Simulation summary

compound & space group & functional & formation enthalpy [eV/atom] \\
\hline
orthorhombic Li$_2$RbF$_3$ & Immm & hybrid DFT (HSE06) & -2.93 \\